{"compound": "La4RhSn", "space_group": "C2/c, no. 15", "method": "DFT-r2SCAN", "total DOS at the Fermi energy calculated with SOC [per eV per atom]": 0.80}
{"compound": "Au7Ga5", "space_group": "P-1, no. 2", "method": "DFT-r2SCAN", "total DOS at the Fermi energy calculated with SOC [per eV per atom]": 0.28}
{"compound": "Ta3PtN", "space_group": "P2_1/m, no. 11", "method": "DFT-r2SCAN", "total DOS at the Fermi energy calculated with SOC [per eV per atom]": 0.53, "E_coh (SOC) [eV/atom]": 7.30}
{"compound": "FeRh3Ir6", "space_group": "P2_1/m, no. 11", "method": "DFT-r2SCAN", "total DOS at the Fermi energy calculated with SOC [per eV per atom]": 0.96, "E_coh (SOC) [eV/atom]": 5.92}